Calculated properties

When the (010) surface of Al3AsSb2 (Imm2) (12.7 Å film) is calculated with HSE06, the ionisation energy is 5.34 eV.

We ran HSE06@PBE on a 2D sheet of Sb2SeTe2 (R3m) (1 ML) (remark: doubtful) and found that its ionisation energy is 5.51 eV.